Simulation summary

When the WFe5Al4(110) surface in P4/mmm (t_film = 8.1 Å) is calculated with HSE12s, the electron work function is 4.6 eV.
We ran r²SCAN on the Au3Zn(11-20) surface in P-6m2 (t_film = 7.3 Å) and found that its electron work function is 4.7 eV.
When the Ag8In(100) surface in I4/mmm (t_film = 17.3 Å) is calculated with r2SCAN+D3(BJ)-ATM, the electron work function is 4.1 eV.
When the BaRhIrSn2(100) surface in P4/nmm (t_film = 9.2 Å) is calculated with LDA, the electron work function is 3.8 eV.
When a (101)-oriented film of BaMgAu (~12 Å thick, indexed on the ordered crystal's axes, outermost Au replaced by Cu) is calculated with r²SCAN, the electron work function is 3.3 eV.
We ran r2SCAN+D3(BJ)+SOC on the Hf4CN3(110) surface in P4/mmm (t_film = 6.8 Å) (remark: doubtful) and found that its electron work function is 2.4 eV.
When the HfRuSi(010) surface in Pnma (t_film = 4.0 Å) is calculated with HSE, the electron work function is 4.4 eV.
We ran rMS-RPBEl on the TaAu(110) surface in P4/mmm (t_film = 12.2 Å) and found that its electron work function is 4.2 eV.
We ran HSE on the (100) surface of YNbSi in P4/nmm (11.9 Å film) and found that its electron work function is 3.8 eV.
When the (010) surface of HfMoSb4 in Cm (9.0 Å film) is calculated with GGA-PBEsol, the electron work function is 4.4 eV.
When the Ag3Cu7(101) surface in P4/mmm (t_film = 11.2 Å) is calculated with LDA, the electron work function is 4.7 eV.
We ran LDA on a (001) film of YIr4Ga6 (about 9 Å thick (on the ordered crystal's own axes)) and found that its electron work function is 4.9 eV.